Formula & Symmetry & Case & Functional & Remark & Result \\
\hline
isolated Pt atom on a WS$_2$ monolayer under 3% in-plane biaxial tensile strain & - & - & r²SCAN+rVV10 in VASP & this method missed its lab check on barriers & lowest hopping diffusion barrier 0.700 eV \\
otherwise clean GaAs(111)B-2×2 & - & reaction C(CH3)3* → H* + CH2C(CH3)2(g) (β-hydride elimination; the group's β H atom goes to the As atom that bore the alkyl) at two atoms of one trimer (As-C(CH3)3 and bare As), 1.66 nm² supercell & transition-state theory on r²SCAN+rVV10 & not checked against measurements; other bonds change too & log₁₀ of the first-order rate constant for crossing the barrier from the start of the path, in s⁻¹, at 400 °C 6.0; log₁₀ of the first-order rate constant for crossing the barrier from the start of the path, in s⁻¹, at 550 °C 7.6; log₁₀ of the first-order rate constant for crossing the barrier from the start of the path, in s⁻¹, at 700 °C 8.7 \\
amorphous SiO$_2$ surface with an OH density of 4.1 nm⁻² & - & etch step (*O)SiF3 + HF(g) + NH3(g) → *OH + NH3(g) + SiF4(g) (HF breaking the last Si-O back bond, with NH3 as the proton's relay; once the site has reacted with 1 HF), Si site, starting bonds (Å): F 1.56, F 1.57, F 1.57, O 1.59, cell 1.45 nm² & rev-vdW-DF2//r²SCAN+rVV10 & not checked against measurements; a better way to the gas may need less; one patch of a glass that a learned potential made; one site of one small amorphous model; the product is barely a minimum; the surface is metastable, as it has a lower form & combined desorption energy of the two gas-phase products 1.00 eV \\
bilayer of MoSiGeN4 (N-Si-N-Mo-N-Ge-N from the bottom) on MoSi2N4 in AbBcBbA CbBaBbC stacking & - & stacking order: bottom → top, anions: uppercase, in-plane lattices: strained to match & HSE06 on r²SCAN+rVV10 geometries & not checked against measurements & calculated energy gap 2.10 eV \\
interstitial H in amorphous In-W-O with an In/W atomic ratio of 5/1 & - & structure 6, 165 atoms per cell & HISS + transition-state theory with r²SCAN prefactors & a learned potential made the glass; the activation energy is too high, to judge by measurements on In-Ga-Zn oxides & activation energy of diffusion for the defect in the +1 charge state, 100–400 °C 1.71 eV; log10 of the diffusion prefactor in cm²/s (charge +1, 100 to 400 °C) 0.2 \\
CF$_2$ adsorbed on the clean anatase TiO$_2$(001) surface & - & molecular adsorption, coverage 0.78 nm⁻² & HSE06-D3//r²SCAN+rVV10 & not checked against measurements; the real surface's reconstruction is left out; the surface is metastable, as it has a lower form; at best metastable, as a reacted form is lower in r2SCAN+rVV10; a bond of the surface opens & adsorption energy, negative when adsorption is favourable -3.01 eV \\
bare Ti(0001) surface & - & ordered monolayer of the carboxylic acid C7H6O2 (R-COOH → RCOO* + ½ H2, R = phenyl) & r²SCAN+rVV10 on rev-vdW-DF2 geometries & not checked against measurements; r2SCAN+rVV10's magnetism here may be an artefact; a small difference, which magnifies errors; at one density or more, a carboxylate has bent over, and binds through its carbon too; at one density or more, without spin, though the layer may be magnetic & ΔE per added molecule (3.37 → 3.85 molecules/nm², ΔE < 0 favorable) -4.7 eV; ΔE per added molecule (3.85 → 4.49 molecules/nm², ΔE < 0 favorable) -6.2 eV \\
silicon oxycarbide (amorphous, 9 at% C, 0 at% H, model formula Si$_{42}$C$_{10}$O$_{64}$) & - & reaction Si-O + HBr → Si-Br + H-O of one molecule with one Si-O bond, lowest-lying among such bonds considered & PBE0-D3(BJ) on r²SCAN+rVV10 geometries & barely checked against measurements; the glass is a bond-switching model; probably about 0.2 eV too low, to judge by coupled cluster on molecules & E(TS) − E(free molecule) − E(empty glass) -0.04 eV \\
monoclinic zirconium oxide & P2$_1$/c, #14 & Mn-on-Zr substitution, net magnetization 3 μB (q = 0), 4 μB (q = -1) & DD-r²SCAN & such barriers missed their lab check, and real ones can be far lower & E$_b$ (Marcus), electron capture, q = 0 1.17 eV \\
nickel disilicide(597) surface & - & unreconstructed fluorite, (111) vicinal, whole Si-Ni-Si terrace termination, ground-state edge structure by PBEsol with chemical potentials set midway, least-coordinated atom Si, 5-fold, stoichiometric & DFT (PBEsol) & not checked against measurements & workfunction 4.77 eV \\
4H-carborundum & - & P-on-C substitution next to interstitial C, at a hexagonal (h) C lattice site, total spin moment 1 μB in the 0 charge state and 0 μB in the -1 charge state & DFT (r2SCAN) & such barriers missed their lab check, and real ones can be far lower & height of the crossing point above the initial-state minimum in the configuration coordinate diagram, electron capture at q = 0 0.11 eV; E$_b$ (Marcus), electron capture, q = 0 0.07 eV; Marcus barrier for hole capture in charge state -1 1.63 eV \\
surface reaction SiCl$_4$(ads) → SiCl$_3$(ads) + Cl(ads) on Co/Si-terminated CoSi(100) with 13.7 Si adatoms per nm² & - & supercell area of 1.17 nm² & rev-vdW-DF2 & the saddle is mainly another motion than the bond's breaking & stretched Si-Cl bond length in the TS geometry (bond breaking) 2.18 angstrom; absolute value of the transition-state imaginary frequency, frozen slab 28 cm-1; net adsorbate charge at the transition state from Bader analysis -0.47 e; ZPVE correction to the forward barrier height -0.03 eV \\
intermediate in the aqueous oxidation of the Si-Si bond of SiF3-Si(SiH3)(GeH3)2 (a cluster model of SiGe) by H2O2 & - & 3 further explicit waters, etchant at 1 mol/L, multistep oxidation; at this point: adduct & ωB97M-V/SMD//B3LYP-D4 & - & WBI(Si–Si_leaving) 0.83; IAO-derived charge of the silicon center 1.68 e; leaving Si atom charge (IAO) -0.19 e; Si-O Wiberg bond order (new bond) 0.52 \\
Zr(cyclo[CCHCHCHCH])(N(CH3)2)3 adsorbed on Al-terminated D023-ZrAl3(110) & - & - & RPBE//rev-vdW-DF2 & the same calculation in rev-vdW-DF2 missed its lab check & ΔE$_f$ [Zr(s), CH$_4$(g), NH$_3$(g), H$_2$(g) reference] 11.69 eV \\
orthorhombic nickel monosilicide & Pnma, #62 & O bound to the Ni vacancy & PBEsol on rescaled r²SCAN geometries & not checked against measurements & log₁₀ c$_v$ for 50% O trapping at 100 °C (c$_v$ in vacancies per host atom) -29.0; log₁₀ c$_v$ for 50% O trapping at 400 °C (c$_v$ in vacancies per host atom) -16.1; log₁₀ c$_v$ for 50% O trapping at 800 °C (c$_v$ in vacancies per host atom) -10.1 \\
gas-phase conversion of TaBr$_2$I$_3$ to TaBrI$_4$ via protonolysis by HI with release of HBr & - & - & PW6B95-D3(BJ)//ωB97X-D3(BJ) & the same calculation in ωB97M-V missed its lab check on activation energies & activation enthalpy ΔH‡ at 298 K for the singlet pathway from isolated reactants 16.1 kJ/mol \\
gaseous S(NEtMe)2⁻ & - & doublet, in loosely held pieces, anion of: bis(ethylmethylamido)sulfur & ωB97X-D3(BJ) & the ion is at best metastable & zero-point energy correction 5.940 eV \\
wurtzite AlN alloyed with In and Gd at 12.5% and 12.5% of the cation sites, respectively & - & unstressed, one Al$_{36}$In$_6$Gd$_6$N$_{48}$ SQS, +P to −P along the lowest unconstrained path located, 48 f.u. switched & HSE06 on r²SCAN+rVV10 geometries & 4f levels left out & calculated energy gap (at the transition state) 3.56 eV \\
amorphous Ta2O5 between TiN(001) electrodes & - & Ta atom (bonded to 5 O at 1.88 to 2.19 Å; 3.4 Å into the amorphous Ta2O5 from the electrode's outer plane) in a stack & DFT (r2SCAN) & one small model of the interface & tantalum net charge from Bader partitioning of the ground-state density 2.95 e; occupancy gain of the atom carrying the core hole (states within about ±1 eV of E$_F$) 0.71 \\
sapphire (aluminium oxide) & - & Ca-on-Al substitution next to a F-on-O substitution, charge +1, spin 1/2, about C1 symmetry, nucleus: O with 4 Al at 1.87 to 2.17 Å and 1 O at 2.12 Å, with the most spin & r²SCAN on HSE06 geometries & in a test radical the isotropic part was over 25% off the all-electron value & Fermi contact hyperfine coupling a$_{iso}$ of ¹⁷O -77.9 MHz; axial component of the ¹⁷O hyperfine tensor, (A∥ − A$_{iso}$)/2 -72.7 MHz \\
CaF2 & Fm-3m & interstitial Pt & hybrid DFT (HSE06) & a lower state may be missing; a further charge may be stable; this method missed its lab check & lowest stable charge state -2 e \\
hydroxylated hexagonal La2O3(0001), with 10.0 OH per nm² & - & C atom (bonded to H and 2 C; one of 5 alike) of intact adsorbed aniline, coverage 0.83 per nm² & r²SCAN on r²SCAN+rVV10 geometries & one of several forms of this termination; the surface is metastable, as it has a lower form; a bond of the surface opens & atoms-in-molecules (AIM) charge on C in the ground state 0.01 e; spread of the C 1s initial-state shifts across like atoms (highest minus lowest) 0.38 eV \\
HfB2 & P6/mmm & Be migration by the interstitial mechanism & PBEsol on r²SCAN geometries & not checked against measurements & migration energy in the (001) plane 1.20 eV; E$_m$ (3D), upper bound 1.54 eV; energy cost of the true interstitial over the most stable form, where it replaces a host atom on its site 0.20 eV; migration barrier for purely interstitial diffusion, without occupying a host lattice site 1.00 eV \\
InGaZnO4 & P2/m & Ga on Zn's site next to a vacancy of In, with its cations ordered, on the In site with 6 O neighbours at a mean 2.19 Å, net spin 1 μB at charge -1 and 0 μB at charge -2 & DD-r²SCAN & - & mass-weighted lattice relaxation ΔQ between the -1 and -2 charge states 3.05 amu^½ Å; max. atomic displacement, -1/-2 0.20 angstrom \\